DFT results

With PBEsol on HSE06 geometries, we obtain for C on Si's site next to Sb on Si's site in diamond cubic Si [Fd-3m] (charge 0, spin 1/2, about C3v symmetry, nucleus: Si with 4 Si at 2.34 to 2.36 Å, 6.38 Å from the atom with the most spin, mean of 3 alike) a net spin on the atom (in its Voronoi cell) of 0.016 electrons.

With rev-vdW-DF2, we obtain for the band of the Ge-H stretch of GeH bonded to three Ge (one mode per cell) at the reacting site before the step AsH3(g) → AsH2* + H* (at two bonded surface atoms (bare Ge and bare Ge)) on H/Ge(110) (H-capped everywhere but the reacting site) (cell area 1.4 nm²) a mean length of the stretching bonds of 1.566 Å.

With HSE06 on r2SCAN geometries, we obtain for a Zn atom (neighbours O at 1.89, 1.90, 2.06, 2.22 and 2.39 Å; nearest metal Ga at 2.75 Å; 2.97 Å from the defect) at interstitial H (charge 0; as H on metal; nearest metals Zn at 1.7 Å, Zn at 1.9 Å, Zn at 2.9 Å, Zn at 3.0 Å and Ga at 3.1 Å) in gallium zinc oxide (amorphous, 1 Ga per 2 Zn) (remark: a learned potential made the glass; the isotropic part lacks core polarization; this form is never the stable one in HSE06) an isotropic ⁶⁷Zn hyperfine coupling of -8.9 MHz, a principal ⁶⁷Zn hyperfine value (smallest in size) of -8.3 MHz, a principal ⁶⁷Zn hyperfine value (middle in size) of -8.6 MHz and a principal ⁶⁷Zn hyperfine value (largest in size) of -9.9 MHz.

With DD-r2SCAN, we obtain for the V(Mg)–N(O) complex in MgO [Fm-3m] (lowest-energy structure taken separately for each charge) (remark: not checked against measurements) a relaxation volume (charge -1, Fermi level at the valence band top) of 5.1 Å³ and a relaxation volume (charge -1, Fermi level at the conduction band bottom) of -5.3 Å³.

Calculations on a surface Zn atom (bonded to 3 O, and to Cl of the adsorbate; 1.7 Å below the adsorbate-free surface's top heavy atom) beside intact adsorbed ZrCl4 on bare a-InGaZnO4 (adsorbate coverage of 0.86 per nm²) with r2SCAN ΔSCF on r2SCAN+rVV10 geometries (remark: its lab check passed, but had no case like this; one small patch, and a learned potential made the glass) yield a core-level Zn 2p3/2 binding-energy shift (relative to the substrate's own line) of 0.57 eV, an initial-state part of the Zn 2p3/2 shift (relative to the substrate's own line) of 0.60 eV and a final-state (screening) part of the Zn 2p3/2 shift (relative to the substrate's own line) of -0.03 eV.

With r2SCAN+rVV10, we obtain for layered hexagonal phase of AlN with germanium on 18.8% of the cation sites and a compensating cation-vacancy concentration of 6.25% of those sites, constrained to stay flat (σ = 0, single SQS configuration, Al36Ge9N48) (remark: not checked against measurements) an energy relative to the wurtzite phase of 224.2 meV per formula unit.

Calculations on HfCl4 adsorbed on Mo(110), with half a layer of O in threefold hollows (2×1) (coverage 0.89 per nm², reacted: split into HfCl3 (on Mo and O) and Cl (on Mo), 1 Hf-Cl bond opened) with r2SCAN+rVV10 (remark: not checked against measurements; other products may be lower) yield a reactive adsorption energy from the gas (negative if exothermic) of -2.80 eV.

Calculations on [In(C2H6O7P2)(OH)(H2O)3] in water (octahedral, singlet, ligand bound by 2 phosphoryl O, protonated at alcohol O and phosphoryl O ×2; ligand, in any protonation state: 1-hydroxyethane-1,1-diphosphonate) with ωB97M-V/SMD//B3LYP-D4 with 12 explicit outer waters yield a total intrinsic atomic orbital charge on the outer waters of 0.29 e.

Calculations on a near-interface Si dangling bond with two C and one N back-bonds at nitrided SiO₂ on 4H-SiC(112̄0) (0.6 Å into the 4H-SiC from interface 2, total charge 0, reaction: Si• + NH3 → Si-NH2 + H) with r2SCAN+rVV10 + transition-state theory with a kT/h prefactor (remark: one path at one site in one model; the bonds that change differ from those named; not checked against measurements) yield a log10 of the zero-point-corrected forward rate per second (at 125 °C) of -6.0, a log10 of the zero-point-corrected forward rate per second (at 400 °C) of 1.9, a log10 of the zero-point-corrected reverse rate per second (at 125 °C) of 4.6 and a log10 of the zero-point-corrected reverse rate per second (at 400 °C) of 8.2.

Calculations on N2O on the (101) face of low-cristobalite SiO2 bearing 4.9 single silanol groups per nm² (molecularly adsorbed at 0.61 per nm²) with ωB97M-V//r2SCAN+rVV10 (remark: the same calculation in r2SCAN+rVV10 missed its lab check) yield an adsorption energy (negative if bound) of -0.26 eV.

Calculations on gaseous Re(OH)3⁺ (quartet, cation of: trihydroxorhenium) with PBE0-D3(BJ)//ωB97X-D3(BJ) (remark: a ground state's spin is unsure) yield an electronic energy of the doublet relative to the quartet of 0.29 eV.

With rev-vdW-DF2, we obtain for Al(C2H5)3Cl(a) → Al(C2H5)2Cl(a) + C2H5(a), RhAl(110), Al/Rh termination (remark: this method puts whole depositions too far uphill) a reaction energy (each species adsorbed separately) of -0.82 eV.

With harmonic transition-state theory on rev-vdW-DF2, we obtain for the reaction SiI3CH2CHCH2* → SiI2CH2CHCH2* + I* on Co/Si-terminated CoSi(100) (remark: this method missed its lab check on barriers; a pose with a barely broken bond is lower) a log10 of the backward rate constant in s⁻¹ (300 °C, per site at unit coverages) of -2.4.

Calculations on an In atom (bonded to 5 O; 2.74 Å from the defect) at interstitial H (charge +1; as a hydroxyl; nearest metals In at 2.5 Å, Zn at 2.5 Å, In at 2.7 Å, In at 2.7 Å and Zn at 2.7 Å) in non-crystalline In–Ga–Zn oxide with [In]:[Ga]:[Zn] = 1:1:2 with LAK on r2SCAN geometries (remark: such values missed their lab check, which had only other elements; a learned potential made the glass; the sign means little, as η is near 1) yield a quadrupole coupling C_Q of ¹¹⁵In of -182 MHz.

Calculations on a surface Al atom (bonded to 3 O, and to Cl of the adsorbate; 0.4 Å above the adsorbate-free surface's top heavy atom; one of 3 alike) beside intact adsorbed HfCl4 on bare α-Al2O3(0001) (coverage 0.73 per nm²) with PBEsol ΔSCF on r2SCAN+rVV10 geometries (remark: its lab check passed, but had no case like this; at best metastable, as a reacted form is lower) yield a core-level Al 2p3/2 binding-energy shift (relative to the substrate's own line) of 0.46 eV.

With PBEsol on r2SCAN geometries, we obtain for Sn(Ni) in NiSi [Pnma] (remark: not checked against measurements) a solution energy (against bulk Sn and bulk Ni) of 4.37 eV.

With HSE06 hybrid DFT, we obtain for a pair of oxygen atoms replacing neighboring sulfur atoms on opposite faces of a free-standing 2H-phase MoS2 monolayer (remark: not checked against measurements) a formation energy when neutral (from O2 gas and α-S) of -2.19 eV.

Calculations on HfCl4 adsorbed on a full inhibitor layer of CF3COOH (bound by CF3COOH + NH2* → C2O2F3* + NH3; 3.4 per nm²), less one molecule per cell, on a-Si3N4 surface bearing 4.3 NH2 groups and 4.3 NH groups per nm² (A = 1.16 nm², P = 10 Pa) with transition-state theory on ωB97M-V//r2SCAN+rVV10 (remark: not checked against measurements; one patch of a glass that a learned potential made; the slab has a lower form; with estimated vibrations) yield a log10 of the equilibrium fractional coverage by the intact molecule, ignoring reactions (250 °C) of -2.5.

With r2SCAN+rVV10, we obtain for monoclinic P21/c Hf0.5Zr0.5O2 doped with 18.8% Ti on the cation sites (σ = 0, single SQS configuration, Hf13Zr13Ti6O64) an effective coordination number of O of 3.3 and a mean bond length of O of 2.103 Å.

Calculations on an In atom (bonded to 5 O; to 6 O without the defect; 3.41 Å from the defect) at an O vacancy (charge +2; the missing O was bonded to 2 In and 1 Ga; nearest metals Ga at 2.0 Å, In at 2.0 Å, In at 2.9 Å, In at 3.4 Å and Ga at 3.5 Å) in non-crystalline In–Ga–Zn oxide with [In]:[Ga]:[Zn] = 1:2:1 with HSE06 on r2SCAN geometries (remark: such values missed their lab check, which had only other elements; a learned potential made the glass; includes a lasting rearrangement of the glass) yield a quadrupole coupling C_Q of ¹¹⁵In of -290 MHz.

Calculations on an O atom (bonded to 1 In and 3 Zn; 3.88 Å from the defect) at interstitial H (charge +1; as a hydroxyl; nearest metals Ga at 2.5 Å, Zn at 2.5 Å, Zn at 2.6 Å, Zn at 2.7 Å and In at 2.8 Å) in non-crystalline In–Ga–Zn oxide with [In]:[Ga]:[Zn] = 1:1:4 with r2SCAN meta-GGA (remark: such values missed their lab check; a learned potential made the glass) yield a quadrupole coupling C_Q of ¹⁷O of 2.88 MHz and a field-gradient asymmetry η of 0.79.

Calculations on defect complex of an oxygen vacancy and an added nitrogen atom near the a-HfO2/a-InGaZn4O7 heterointerface (a-InGaZn4O7 side of interface 1, d = 0.6 Å) with HSE06 hybrid DFT (remark: one site in one model) yield a net spin moment (charge state -1) of 0.00 μB, a length of the N atom's shortest bond, to Ga (charge state -1) of 1.87 Å and an intrinsic atomic orbital (IAO) charge of the N atom (charge state -1) of -1.27 e.

Calculations on CoPdO2 delafossite (DFT-r2SCAN optimised crystal structure) with PBEsol + Boltzmann transport with a constant mean free path (remark: not checked against measurements) yield a transverse orbital magnetoresistance Δρ/ρ (averaged over three axes, with field times mean free path at 100 T nm) of 0.36 %, a transverse orbital magnetoresistance Δρ/ρ (averaged over three axes, with field times mean free path at 1000 T nm) of 21 %, a longitudinal orbital magnetoresistance Δρ/ρ (averaged over three axes, with field times mean free path at 100 T nm) of 0.091 % and a longitudinal orbital magnetoresistance Δρ/ρ (averaged over three axes, with field times mean free path at 1000 T nm) of 6.6 %.

Calculations on the gas-phase dissociative ionization e⁻ + SnCl2(thf) → SnCl(thf) + Cl⁺ + 2 e⁻ (thf: tetrahydrofuran) with PBE0-D3(BJ)//ωB97X-D3(BJ) (remark: not checked against measurements) yield a thermochemical threshold energy at 0 K of 17.07 eV.